Computed values

## Pb3Zn2S5 (Cm), neutral Pb vacancy (site 3 of 3), 30-atom cell, from the pure elements
HSE06 results
remark: doubtful: it includes the strain energy of another functional's geometry
formation energy: 2.8 eV

## Bi₂Ca₃Sb (P-31m, No. 162), V(Bi)⁰, 36-atom supercell, referenced to the pure elements
r2SCAN+D3(BJ)-ATM results
remark: doubtful
formation energy: 0.9 eV

## Hf₂CN (R3m, No. 160), V(Hf)⁰ (next to 3 C and 1 N), 28-atom supercell, referenced to the pure elements
HSE06 results
remark: doubtful: it includes the strain energy of another functional's geometry
formation energy: 5.7 eV

## TaZr₃Y₃N₈ (R-3m, No. 166), Y(Zr)⁰, 30-atom supercell, referenced to the pure elements
HSE06 results
remark: doubtful: it includes the strain energy of another functional's geometry
formation energy: 0.4 eV